Formula; Space group; System; Method; Remark; Result
HgCdSTe; #156; vanadium replacing Cd, under +0.8% of biaxial strain in the (0001) plane (on the ordered crystal's own axes), 11.1% V; AM05; doubtful: the moment doesn't fit the electron count, so bands are partly filled on this k-mesh; "total magnetization of the cell 2.251 μB; maximum local spin moment 1.933 μB"
nitratine (NaNO3); -; Si(N), 25% Si; DFT (LDA); -; "total magnetization of the cell 1 μB; maximum local spin moment 0.174 μB"
ErCu2Y; #225; Li(Cu), 1 in 16; DFT-PBEsol; doubtful; total magnetization of the cell 20.14 μB
LuLaO3; #156; Hf(Lu) (site 2 of 3), 11.1% Hf; DFT-PBEsol; doubtful: the moment doesn't fit the electron count, so bands are partly filled on this k-mesh; "total magnetization of the cell 0.651 μB; maximum local spin moment 0.061 μB"
CdI2; -; Ga(Cd) in a sheet, 1 in 12; rSCAN; -; "total magnetization of the cell 1 μB; maximum local spin moment 0.309 μB"
ZnMg4HgS4Se2; #8; Bi(S) (site 1 of 4), 1 in 8; PBE+U; -; "total magnetization of the cell 0.998 μB; maximum local spin moment 0.322 μB"
AlGaP2; #115; neutral Ga(P), 32-atom cell; revPBE; doubtful: the moment doesn't fit the electron count, so bands are partly filled on this k-mesh; "total magnetization of the cell 0.888 μB; maximum local spin moment 0.124 μB"
Al3GaO6; #146; neutral V(Ga), 40-atom cell; DFT-PBEsol; -; "total magnetization of the cell 3 μB; maximum local spin moment 0.293 μB"